First-principles data

When In2GaAlSb4 [Cm] is calculated with PET-OMAD-S (machine-learned potential), the mean atomic volume is 31.7 Å^3/atom.

When Sc2S [P4/nmm] (+1.5% biaxial strain in the (100) plane) is calculated with HISS, the theoretical band gap is 0.00 eV.